Simulation summary

monoclinic Mn3O2F6 in Pc | hybrid DFT (HSE06) | calculated minimum direct band gap 1.70 eV
Ba2LaZn in P4mm | DFT (r2SCAN) | formation enthalpy -0.10 eV atom⁻¹
monoclinic AgBi in P21/m | r2SCAN+rVV10 | elastic constant C44 14.6 GPa | elastic constant C55 12.9 GPa | elastic constant C66 36.6 GPa | elastic constant C15 -0.3 GPa | elastic constant C25 0.0 GPa | elastic constant C35 0.1 GPa
orthorhombic GdAu in Cmcm | DFT (r2SCAN) | bulk modulus K 85 GPa
triclinic C11H10CdN2O5 in P-1 | r2SCAN+rVV10 shifted to the HSE06 gap | absorption threshold for vertical transitions at α = 1 μm⁻¹ 4.21 eV | calculated absorption onset energy minus bandgap 0.06 eV | absorption threshold for vertical transitions at α = 10 μm⁻¹ 4.80 eV | direct absorption coefficient at 589 nm 0.00 per μm | theoretical maximum power conversion efficiency of a 0.5 μm thick solar cell from direct absorption 0.0 %
townendite (Na8ZrSi6O18) | hybrid DFT (HSE06) | calculated minimum direct band gap 6.31 eV | calculated SOC-corrected band gap 6.29 eV
orthorhombic Au3Sn2Bi3 in Cmcm | r2SCAN+rVV10 | principal EFG component V_zz at the Sn site -9.06 ×10²¹ V/m² | EFG asymmetry parameter η at the Sn site 0.70
Cs2ZnTeS in P21/m | r2SCAN+rVV10 | electron effective mass m* 0.30 m₀
monoclinic Ba2PrNbO6 in P21/c | DFT (r2SCAN) | average net Bader charge per Ba atom 1.58 e | average net Bader charge per Pr atom 2.17 e | average net Bader charge per Nb atom 2.87 e | average net Bader charge per O atom -1.37 e
La3Ga4Cl in I4/mcm | DFT (r2SCAN) | CIE L* 77 | CIELAB a* 0.00 | CIELAB b* (+ yellow, − blue) 0.00 | C* 0.00
monoclinic AgGa5Te8 in C2 | hybrid DFT (HSE06) | calculated minimum direct band gap 0.73 eV | calculated SOC-corrected band gap 0.52 eV | calculated E_g^dir (with SOC) 0.52 eV
hexagonal SmCuPb in P63/mmc | DFT (r2SCAN) | bulk resistivity times mean free path along the axis where the product is largest 50.8 ×10⁻¹⁶ Ω m²
Pd2Cu2Sb in R-3m | DFT (r2SCAN) | average atomic basin volume of palladium from Bader analysis 16.6 Å3 | average atomic basin volume of copper from Bader analysis 12.2 Å3 | average atomic basin volume of antimony from Bader analysis 17.3 Å3
tetragonal Sr2CuRuO6 in I4/m | r2SCAN+U | magnitude of the Cu quadrupole coupling constant 94.3 MHz | highest ν_NQR(Cu) 47.1 MHz | principal EFG component V_zz at the Ru site -5.89 ×10²¹ V/m² | EFG asymmetry parameter η at the Ru site 0.00 | magnitude of the Ru quadrupole coupling constant 65.6 MHz | highest ν_NQR(Ru) 19.7 MHz
orthorhombic Sr6PdPt in Amm2 | r2SCAN+rVV10 | modulus of rigidity (G) 11.7 GPa | E 29.6 GPa | Poisson's ratio (μ) 0.27 | density 4.52 g/cm^3 | bulk modulus −V(∂P/∂V) 20.5 GPa | universal anisotropic index 0.38
MgAg2Zn2Ga2 in C2/m | DFT (r2SCAN) | spectral width of the hyperbolic regime 0.00 eV | mean interband ε″ (800–2500 nm) 58